Computed values

ordered Hf<sub>0.5</sub>Zr<sub>0.5</sub>SnO<sub>4</sub> in P-4m2 was studied in PBEsol, where its total (electronic + ionic) dielectric constant equals 10.9.
LiBO2 in I-42d (-1.5% uniaxial strain along [001]) was studied in PBEsol (remark: doubtful: the pseudopotential, basis or grid may have caused an error), where its total (electronic + ionic) dielectric constant equals 8.0.
Al<sub>2</sub>In<sub>3</sub>BN<sub>6</sub> in P31m (+1% uniaxial strain along [0001], other dimensions held) was studied in PBE (remark: doubtful), where its total (electronic + ionic) dielectric constant equals 14.3.
NiAs-type MgS in P6<sub>3</sub>/mmc was studied in PBEsol, where its total (electronic + ionic) dielectric constant equals 13.6. As measured, MgS (rock salt, Fm-3m) has a static permittivity of 11.
Within PBEsol, t-ZrO<sub>2</sub> is found to have a total (electronic + ionic) dielectric constant of 50.0. When it is measured, the static permittivity is 26 (tetragonal, ceramic, 298 K, at 100 kHz).
Within PBE+D3(BJ), Pt<sub>2</sub>SnS<sub>6</sub> in P-31m (+1% biaxial strain in the (0001) plane) (remark: doubtful) is found to have a total (electronic + ionic) dielectric constant of 15.1.
ordered ZnS<sub>0.5</sub>Se<sub>0.5</sub> in P-4m2 was studied in PBEsol, where its total (electronic + ionic) dielectric constant equals 9.7.
HfSiO<sub>4</sub> in P-6m2 (+2% biaxial strain in the (10-10) plane) was studied in r2SCAN, where its total (electronic + ionic) dielectric constant equals 3.8. In the lab, unstrained HfSiO4 (amorphous) shows a static permittivity of 11.
ordered Ge<sub>2.5</sub>Si<sub>0.5</sub>N<sub>4</sub> in I-4 was studied in PBE, where its total (electronic + ionic) dielectric constant equals 11.7.
YGaAlN3 in Cm was studied in PBE, where its total (electronic + ionic) dielectric constant equals 13.6.
ordered Mg<sub>0.5</sub>Zn<sub>0.5</sub>O in P3m1 (+1.2% biaxial strain in the (0001) plane) was studied in PBE, where its total (electronic + ionic) dielectric constant equals 8.1.
anatase HfO2 in I41/amd (+3.6% shear strain between [110] and [001]) was studied in PBEsol, where its total (electronic + ionic) dielectric constant equals 12.8. Experiment gives unstrained HfO2 (phase not stated) a static permittivity of 25 (298 K).
Within PBEsol, ordered Hf<sub>0.75</sub>Zr<sub>0.25</sub>O<sub>2</sub> in P-42m (-2% uniaxial strain along [001]) is found to have a total (electronic + ionic) dielectric constant of 54.7.
Mg3CdO4 in Pm-3m was studied in PBEsol, where its total (electronic + ionic) dielectric constant equals 18.1.
SnHfO<sub>4</sub> in Cmmm (+1% biaxial strain in the (001) plane) was studied in LDA, where its total (electronic + ionic) dielectric constant equals 17.5.
Within PBEsol, CaC2-type BaO<sub>2</sub> is found to have a total (electronic + ionic) dielectric constant of 15.9. When BaO2 (I4/mmm) is measured, the static permittivity is 10.7 (C11, at 2 MHz).
Al<sub>2</sub>ScN<sub>3</sub> in Immm (on the lattice of GaAl2N3) was studied in PBEsol, where its total (electronic + ionic) dielectric constant equals 25.0.
Within PBEsol, BVO<sub>4</sub> in I-4 (-0.8% uniaxial strain along [110]) is found to have a total (electronic + ionic) dielectric constant of 7.3.
Within PBEsol, elpasolite BiAgCs<sub>2</sub>Br<sub>6</sub> is found to have a total (electronic + ionic) dielectric constant of 15.1.
Within PBE+D3(BJ), GaP in F-43m (on the lattice of GaAs) (remark: doubtful) is found to have a total (electronic + ionic) dielectric constant of 15.4. In the lab, unstrained GaP (cubic, F-43m) shows a static permittivity of 11.1.
Cd<sub>2</sub>MgSeTe<sub>2</sub> in P3m1 was studied in PBEsol (remark: doubtful), where its total (electronic + ionic) dielectric constant equals 10.3.
In<sub>2</sub>Te<sub>5</sub> in I4/m was studied in PBEsol (remark: doubtful), where its total (electronic + ionic) dielectric constant equals 24.7.
Cd<sub>2</sub>BeSe<sub>2</sub>Te in P3m1 was studied in PBE (remark: doubtful), where its total (electronic + ionic) dielectric constant equals 10.8.
Within PBEsol, Ta<sub>2</sub>BaLi<sub>2</sub>O<sub>7</sub> in I4/mmm (on the lattice of Li2SrTa2O7) is found to have a total (electronic + ionic) dielectric constant of 40.2.
Within r²SCAN+D4, wurtzite MgO in P63mc (+1.8% shear strain between [1-100] and [0001]) is found to have a total (electronic + ionic) dielectric constant of 5.7. In experiments on unstrained MgO (phase not stated), the static permittivity is 9.9 (77 K, microwave).
ordered In<sub>0.25</sub>Al<sub>0.75</sub>P<sub>0.5</sub>As<sub>0.5</sub> in Pm (+2.4% biaxial strain in the (001) plane) was studied in PBE (remark: doubtful), where its total (electronic + ionic) dielectric constant equals 12.7.
rock-salt AgCl (-0.75% uniaxial strain along [110]) was studied in PBEsol, where its total (electronic + ionic) dielectric constant equals 12.1. Measurements on unstrained AgCl (Fm-3m) find a static permittivity of 12.3 (at 2 MHz).
Within PBEsol, ordered AlP<sub>0.8</sub>As<sub>0.2</sub> in Imm2 (remark: doubtful) is found to have a total (electronic + ionic) dielectric constant of 10.7.
MgS2 in R-3m (+4.5% shear strain between [0001] and [1-100]) was studied in PBEsol (remark: doubtful), where its total (electronic + ionic) dielectric constant equals 9.2.
ordered Ga<sub>0.5</sub>Al<sub>0.5</sub>BN<sub>2</sub> in Cm (+3% uniaxial strain along [001], other dimensions held) was studied in PBEsol, where its total (electronic + ionic) dielectric constant equals 11.0.
ordered MoS<sub>1.5</sub>Se<sub>0.5</sub> in P3m1 (+1% uniaxial strain along [11-20], other dimensions held) was studied in PBE+D3(BJ) (remark: doubtful), where its total (electronic + ionic) dielectric constant equals 13.5.
Within PBEsol, calcite-type InBO<sub>3</sub> (-0.5% biaxial strain in the (0001) plane) is found to have a total (electronic + ionic) dielectric constant of 10.0.